Calculated properties

| Crystal | System | Functional | Remark | Cation sublattice layer spacing L1–L2 (L1 at the face with the higher vacuum level E_vac) [angstrom] | Cation sublattice layer spacing L2–L3 (L1 at the face with the higher vacuum level E_vac) [angstrom] | Cation sublattice layer spacing L3–L4 (L1 at the face with the higher vacuum level E_vac) [angstrom] | Cation sublattice layer spacing L4–L5 (L1 at the face with the higher vacuum level E_vac) [angstrom] |
|---|---|---|---|---|---|---|---|
| M-phase (P21/c) ZrO2 (110) film with 5 layers of metal ions and vacuum on both sides | zero adsorbate coverage | r2SCAN+rVV10 | not checked against measurements | 1.881 | 1.606 | 2.207 | 1.313 |